First-principles data

YCoSi₂ (space group Cmcm, no. 63) / r2SCAN + Boltzmann transport (remark: this method missed its lab check) / phonon-limited electrical resistivity along a at 673 K 50.7 micro-ohm cm / electrical resistivity due to phonon scattering at 673 K, current along b 178 micro-ohm cm / ρph along the c axis at 673 K 39.1 micro-ohm cm / phonon-limited electrical resistivity at 673 K, averaged over directions 58.9 micro-ohm cm
Nb₅B₆ (space group Cmmm, no. 65), with lattice parameters ordered a < b / r2SCAN+SOC + Boltzmann transport (remark: the same calculation in r2SCAN missed its lab check) / phonon-limited electrical resistivity along a at 673 K 31.0 micro-ohm cm / electrical resistivity due to phonon scattering at 673 K, current along b 34.8 micro-ohm cm / ρph along the c axis at 673 K 38.9 micro-ohm cm / phonon-limited electrical resistivity at 673 K, averaged over directions 34.6 micro-ohm cm